1. Pb2Nb2O7 (C2/m): DFT-PBEsol volume 14.8 A^3/atom
2. SrSnAs (Cmcm): DFT-HSE06 (remark: doubtful: it includes the strain energy of another functional's geometry) enthalpy of formation -0.61 eV per atom